Simulation summary

1. ScTiN2 (space group No. 166): GGA-PBEsol volumetric mass density 4.98 g/cm³, E_compound − E_competing phases -6 meV/atom, DOS at the Fermi level 0.32 per eV per atom
2. LaNiSb (space group No. 216): r²SCAN volumetric mass density 7.37 g/cm³, E_compound − E_competing phases 88 meV/atom, cohesion energy 4.64 eV per atom
3. Fe3Rh (space group No. 225): revTPSS volumetric mass density 9.19 g/cm³, DOS at the Fermi level 0.54 per eV per atom
4. ZnBe3Te4 (space group No. 121): r²SCAN volumetric mass density 5.21 g/cm³, E_compound − E_competing phases 10 meV/atom, cohesion energy 3.22 eV per atom
5. Hg3GeTe5 (space group No. 20): r2SCAN+rVV10 volumetric mass density 7.09 g/cm³, E_compound − E_competing phases 22 meV/atom, cohesion energy 2.20 eV per atom
6. NaBi(CO3)2 (space group No. 26): rev-vdW-DF2 volumetric mass density 4.89 g/cm³, E_compound − E_competing phases 14 meV/atom
7. Pt2SiS6 (space group No. 162): r2SCAN+rVV10 volumetric mass density 5.94 g/cm³, E_compound − E_competing phases -22 meV/atom, cohesion energy 4.52 eV per atom
8. SiC (space group P42/mnm): r²SCAN volumetric mass density 3.09 g/cm³, E_compound − E_competing phases 84 meV/atom, cohesion energy 6.36 eV per atom; vs expt.: SiC (2H wurtzite, P63mc): density 3.2 g/cm³ (single crystal, X-ray density, X-ray diffraction); SiC (phase not stated): cohesive energy 1227 kJ/mol (0 K)
9. sodium trisulfide (Na2S3) (space group No. 15): r2SCAN+rVV10 volumetric mass density 2.24 g/cm³, E_compound − E_competing phases 3 meV/atom, cohesion energy 3.13 eV per atom
10. Rb3As9P2 (space group Pbcn): r2SCAN+rVV10 volumetric mass density 3.72 g/cm³, cohesion energy 2.99 eV per atom
11. Ru4ZnSi3 (space group No. 166): r²SCAN volumetric mass density 9.19 g/cm³, E_compound − E_competing phases -16 meV/atom, cohesion energy 5.65 eV per atom, DOS at the Fermi level 0.36 per eV per atom
12. PtInGa (space group F-43m): r²SCAN volumetric mass density 10.62 g/cm³, E_compound − E_competing phases 56 meV/atom, cohesion energy 4.20 eV per atom, DOS at the Fermi level 0.37 per eV per atom
13. Ni2(SeO3)Cl2 (space group No. 62): r2SCAN+U volumetric mass density 4.36 g/cm³, E_compound − E_competing phases 57 meV/atom
14. W3Mn (space group No. 225): r²SCAN volumetric mass density 16.66 g/cm³, E_compound − E_competing phases 166 meV/atom, cohesion energy 6.62 eV per atom, DOS at the Fermi level 0.62 per eV per atom
15. germanium arsenide (GeAs) (space group No. 194): HSE06+D3 volumetric mass density 5.34 g/cm³, E_compound − E_competing phases 38 meV/atom; vs expt.: GeAs (tetragonal high-pressure phase (distorted NaCl), quenched, I4mm): density 6.1 g/cm³ (X-ray density)
16. RbMoSbO6 (space group No. 76): r²SCAN volumetric mass density 4.88 g/cm³, E_compound − E_competing phases 21 meV/atom, cohesion energy 4.83 eV per atom